{"compound": "the aqueous cleavage of the Zr-O bond of Zr(OH)2F-OZr(OH)3 (a cluster model of ZrO2) by H2O2 (keeping its O-O bond)", "system": "3 further explicit waters, etchant at 1 mol/L, a path on which the metal first binds the new group", "method": "PBE0-D3(BJ)/SMD//B3LYP-D4", "remark": "this method missed its lab check; no saddle was found, so a constrained structure stands in for it; includes the metal's uptake of water; the metal may hold too few waters; forms with a further bridge, which can be much lower, were left out", "first transition-state free energy referenced to the reactants at infinite separation (zirconium–oxygen bond formation, 25 °C) [kJ/mol]": -22.0}